First-principles data

| Crystal | Space group | System | Method | Remark | Result |
|---|---|---|---|---|---|
| amorphous Nb2O5 with one added Ni atom | - | charge +1, Fermi level at mid-gap, mean over cells' lowest sites | PBEsol on r²SCAN geometries | not checked against measurements; a learned potential made the glass; an electronic state is unsure; the glass settled further in some cells | solution energy (against bulk Ni) 0.76 eV; solution energy (against a free Ni atom) -4.70 eV |
| titanium disilicide (TiSi2) | Cmcm, orthorhombic | Al_Si defect, the lowest of the inequivalent sites, rich limits set by the pure elements or spontaneous vacancies, ignoring other compounds | PBEsol on r²SCAN geometries | not checked against measurements | solution energy (Ti-rich, Al from bulk Al) -0.90 eV; solution energy (Si-rich, Al from bulk Al) 0.11 eV |
| zirconium(IV) carbide (ZrC) | Fm-3m, cubic | Hf_Zr defect | PBEsol on r²SCAN geometries | not checked against measurements | solution energy (against bulk Hf and bulk Zr) -0.12 eV |
| Ta4N5 | I4/m, tetragonal | Pt_Ta defect, rich limits set by the pure elements or spontaneous vacancies, ignoring other compounds | optB86b-vdW on r²SCAN geometries | not checked against measurements | solution energy (Ta-rich, Pt from bulk Pt) 5.54 eV; solution energy (N-rich, Pt from bulk Pt) 2.98 eV |
| tungsten silicide (WSi2) | I4/mmm, tetragonal | Sc_Si defect | RPBE on r²SCAN geometries | not checked against measurements; may not be converged with the cell's size | solution energy (against bulk Sc and bulk Si) 1.24 eV |
| molybdenum monocarbide (MoC) | P-6m2, hexagonal | Ga_i defect | PBEsol on r²SCAN geometries | not checked against measurements | solution energy (against bulk Ga) 7.04 eV |
| TiTaN2 | I4_1/amd, tetragonal | Au_Ti defect, an ordered alloy | RPBE on r²SCAN geometries | not checked against measurements | solution energy (against bulk Au and bulk Ti) 6.94 eV |
| OsAl | Pm-3m | Ir on Al's site | r2SCAN | not checked against measurements | solution energy (against bulk Ir and bulk Al) 2.09 eV |